First-principles data

niobyl arsenate(100) surface (space group P4/n, tetragonal), 9.9 Å thick layer by PET-OMat-S (machine-learned potential) => surface formation energy 0.97 J m⁻²
Hf3 S5 Te1 (space group P31m, trigonal) by PET-OMat-S+D3(BJ) (machine-learned potential) => single-crystal elastic constant C44 12.61 GPa, Poisson's ratio νH in the Hill approximation 0.200
Hf3Ti2C5 (space group C2/m), Ag substituting for Ti, 1 in 6 by optB88-vdW (remark: doubtful: it includes the strain energy of another functional's geometry) => ΔE_sub 6.91 eV
Co1 O4 V1 (space group C2/m, monoclinic) by PET-OMat-S (machine-learned potential) => volume per atom 11.0 Å³ per atom